[DFT-r2SCAN] Ta2Cr3Si (space group P6_3/mmc, no. 194), (20-23)-oriented surface, without spin polarization: specific surface energy = 3.52 J/m2
[DFT-r2SCAN] ZrZn (space group Pm-3m, no. 221), (110)-oriented surface: specific surface energy = 1.86 J/m2